{"compound": "RuIrSi4", "space_group": "R-3m", "system": "(11-20) surface, 3.8 Å film", "method": "DFT-PBEsol", "density of states within about 0.2 eV of the Fermi level [states/eV per atom]": 0.418}
{"compound": "rhombohedral AlCu", "space_group": "R-3m, #166", "system": "(11-20)-oriented surface, 4.1 Å film", "method": "DFT (LDA)", "remark": "doubtful", "density of states within about 0.2 eV of the Fermi level [states/eV per atom]": 0.607}
{"compound": "cubic InSc3", "system": "(111)-oriented surface, 7.7 Å film", "method": "DFT-PBEsol", "density of states within about 0.2 eV of the Fermi level [states/eV per atom]": 1.643}
{"compound": "D019 WIr3", "space_group": "P63/mmc", "system": "(0001) surface, 11.0 Å film", "method": "DFT (LDA)", "density of states within about 0.2 eV of the Fermi level [states/eV per atom]": 0.695}